Calculated properties

* the reaction HfCp2(NH)Cl2* → HfCp2(NH)Cl* + Cl* on Hf/N-terminated HfN(100): r²SCAN+rVV10//rev-vdW-DF2 (remark: this method puts whole depositions too far uphill) ΔE_rxn (species adsorbed separately) -0.85 eV